Calculated properties

Calculations on orthorhombic ordered Sn₀.₁₂₅Si₀.₃₇₅Ge₀.₅ (Amm2) (+2.4% uniaxial strain along [010]) with GFN1-xTB (tight binding) yield a theoretical band gap Eg of 0.00 eV.